Simulation summary

compound & case & method & remark & result \\
\hline
β-Si3N4 & (Mg_Si + Ti_Si) complex, charge -2, C1 symmetry, local vibrational mode: the 3rd highest of 4, mostly of atoms other than the defect's Mg & HSE06 at r2SCAN's lattice & may lie within the host's longitudinal optical band & harmonic wavenumber ν̃ 1153 cm-1 \\
Mo((CH3)3CN)2(CH3NCH2)(N(CH3)2) adsorbed on Mo(111) & - & optB88-vdW//rev-vdW-DF2 & the same calculation in rev-vdW-DF2 missed its lab check & formation energy relative to Mo(s), CH4(g), NH3(g) and H2(g) 5.20 eV \\
Ce:HfO2 in the non-polar Pbcn phase, 6.25% Ce on cation sites & in-plane cell vectors of the polar phase's (111) plane scaled by +1% biaxial strain, own orientation of lowest energy, one special quasi-random Hf30Ce2O64 cell & r2SCAN+rVV10 & - & mean qB(Ce) 2.43 e; mean qB(Hf) 2.73 e; mean qB(O) -1.36 e \\
polar orthorhombic (Pca21) Hf0.5Zr0.5O2 with Al on 3.12% of the cation sites and Ta on 3.12% of the cation sites & stress-free, one quasi-random Hf15Zr15AlTaO64 cell, single domain, axis 1 the long one and 3 along the polarization as counted from fluorite & LDA & not checked against measurements & piezoelectric strain constant d33 -2.9 pm/V; piezoelectric strain constant d31 -2.0 pm/V; piezoelectric strain constant d32 -2.2 pm/V; piezoelectric strain constant d15 -2.5 pm/V; piezoelectric strain constant d24 8.6 pm/V; d33,f (clamped film, along c) -4.32 pm/V \\